Formula  Symmetry  Method  Remark  Bulk over shear modulus  Longitudinal sound speed [km/s]  Transverse sound speed [km/s]  Mean sound speed [km/s]  Debye temperature [K]  Minimum lattice thermal conductivity [W/(m K)]
A-site-ordered perovskite YCu$_3$Mn$_4$O$_{12}$  Im-3  r2SCAN+U  metallic, and in good metals electrons carry most of the heat  2.03  7.79  4.25  4.74  665  2.0
La$_5$Ag$_4$In  P4/mmm  r²SCAN  metallic, and in good metals electrons carry most of the heat  2.86  3.30  1.61  1.81  177  0.39
Zr$_2$MoO$_4$(PO$_4$)$_2$  Pbcn  r²SCAN  -  1.86  5.90  3.30  3.67  436  1.1
Ba$_2$Sr$_3$In$_6$  P-6m2  r²SCAN  metallic, and in good metals electrons carry most of the heat  1.98  3.08  1.69  1.88  172  0.34
C$_6$H$_6$CaCl$_2$N$_2$O  Pc  r2SCAN+rVV10  -  2.53  3.76  1.91  2.14  272  0.76
Sc$_6$PtSn$_2$  P-62m  r²SCAN  metallic, and in good metals electrons carry most of the heat  3.00  4.47  2.15  2.41  254  0.61
brownmillerite Sr$_2$MnGaO$_5$  -  r2SCAN+U  -  2.03  6.31  3.44  3.83  481  1.3
Pd$_3$Pt$_{12}$Zn  P4/mmm  r²SCAN  metallic, and in good metals electrons carry most of the heat  3.67  4.22  1.89  2.13  257  0.73